First-principles data

KBa2InS4 in Cmc2_1 / r2SCAN+rVV10 / theoretical bandgap 3.02 eV
KNaLu2O4 in R-3m / DD-r2SCANH with spin-orbit coupling / theoretical bandgap 6.98 eV
Cs2Bi2MnS5 in Pnma / HSE / theoretical bandgap 2.37 eV
BaSrAuN in Cmcm / HSE / theoretical bandgap 0.08 eV
Ti2CoNi in Fm-3m / r²SCAN / theoretical bandgap 0.00 eV
KTlI2 in I4/mmm / HSE / theoretical bandgap 3.55 eV
cubic ZnIn2S4 / HSE06+D3 / theoretical bandgap 2.62 eV [expt.: band gap = 2.4 eV (spinel, 80 K, photoluminescence and resonant Raman)]
Sc3SiN in Pm-3m / GGA-PBE / theoretical bandgap 0.00 eV
TlAlSBr2 in Immm / HSE / theoretical bandgap 2.94 eV
glaserite K3Na(SO4)2 / HSE / theoretical bandgap 7.26 eV
Co3PtO6 in R3 / r²SCAN / theoretical bandgap 0.15 eV
NaLiBe2As2 in P-3m1 / HSE / theoretical bandgap 2.01 eV